Computed values

When F-43m GaN(110) on F-43m InSb(110) is calculated with r2SCAN+rVV10 with HSE06 band edges, the valence offset (film less substrate) is -1.85 eV and the conduction offset (film less substrate) is 0.940 eV.